DFT results

crystal; space group; case; theory; remark; energy of substitution [eV]
HfS3; P21/m; point defect Ga_{Hf}, 1 out of 8; r²SCAN+D3(BJ); -; 5.17
ZrSe3; P21/m; point defect Co_{Se} (site 2 of 3), 1 out of 24; PET-OMat-S (machine-learned potential); doubtful: it includes the strain energy of another functional's geometry; 1.50
anatase TiO2; I41/amd; Se substituting for O, 1 in 20; hybrid DFT (HSE06); -; 5.40
Pb4Sn2Se5Te; P3m1; point defect Na_{Pb} (site 1 of 4), 1 out of 12; DFT (r2SCAN); doubtful; -0.75
Mg2ScCu; C2/m; point defect Cd_{Mg} (12-fold site), 1 out of 16; MACE-MPA-0 (machine-learned potential); -; -0.45
AgNCO; P21/m; S substituting for O, 1 in 8; optB88-vdW; doubtful: it includes the strain energy of another functional's geometry; 0.86
1T-PdTe2; -; point defect Be_{Pd}, 1 out of 9; hybrid DFT (HSE06); -; 1.33
Zr3Si3N8; R3; point defect C_{N} (next to 3 Zr), 1 out of 16; DFT (LDA); doubtful: it includes the strain energy of another functional's geometry; 4.87